formula; space group; system; functional; remark; result; experiment
KPtGa2; P21/c; -; r2SCAN+rVV10; -; "density 6.38 g/cm³; energy above competing phases 58 meV/atom; cohesive energy 3.69 eV/atom"; -
HfSnN2; R3m; -; r2SCAN+rVV10; -; volume 15.4 Å³/atom; -
Ni3CdB2; C2/m; -; DFT-r2SCAN; -; volume 10.1 Å³/atom; -
KBaPdTaO6; R3m; -; r2SCAN+rVV10; -; "density 7.24 g/cm³; cohesive energy 5.58 eV/atom"; -
K2Cu2Ni3AlO12; C2/m; -; DFT-r2SCAN; the magnetic order is undecided; "largest atomic moment 0.75 μB; magnetisation 0.13 T; size of the spin polarisation at Fermi level 100 %; lead of parallel spins over the best other order 0.0 meV per magnetic atom"; -
orthorhombic CuK2Te4V; Fddd, No. 70; -; r2SCAN+rVV10; -; volume 32.6 Å³/atom; -
trigonal KPTe2Y2; P-3m1, No. 164; -; r2SCAN+rVV10; -; bulk modulus 46 GPa; -
KSn2I4Br; Cmcm; (001) surface; DFT-r2SCAN; -; surface energy 0.08 J/m2; -
cubic F8H2KY3; F-43m, No. 216; -; DFT-HSE06; -; volume 13.7 Å³/atom; -
trigonal GaSiTe; P-3m1, No. 164; -; r2SCAN+D4; -; "density 4.67 g/cm³; energy above competing phases 27 meV/atom"; -
rhombohedral C60 polymer (C); R-3m, No. 166; -; HSE06+D3; -; energy of formation 0.43 eV/atom; C (diamond, Fd-3m): formation enthalpy 1.895 kJ/mol (298 K, relative to graphite)
Ac2ThV2N6; I4/mmm; (001) surface; DFT-r2SCAN; -; work function 1.90 eV; -
Cu6Si; R-3m; (10-17) surface; DFT-r2SCAN; -; work function 4.82 eV; -
rhombohedral B3KSi; R-3m, No. 166; -; r2SCAN+rVV10; -; calculated band gap 2.64 eV; -
rhombohedral S32V17; R3m, No. 160; -; DFT-HSE06; -; calculated band gap 0.97 eV; -
trigonal C3HfSn2Ta3; P3m1, No. 156; -; r2SCAN+rVV10; -; "density 12.52 g/cm³; energy above competing phases 80 meV/atom; cohesive energy 7.42 eV/atom; states at Fermi level 0.31 per eV per atom"; -